[r²SCAN+U] Na2ZnU2(C2O4)6·4H2O (P-1): computed E_g^dir = 1.82 eV, computed E_g (with SOC) = 1.65 eV
[r²SCAN+rVV10] C3H6Cl9N7OP6 (P-1): electric field gradient V_zz at O = 15.1 ×10²¹ V/m², EFG asymmetry (O) = 0.75, O quadrupolar coupling constant C_Q (absolute value) = 9.37 MHz, frequency of the uppermost O NQR line = 2.58 MHz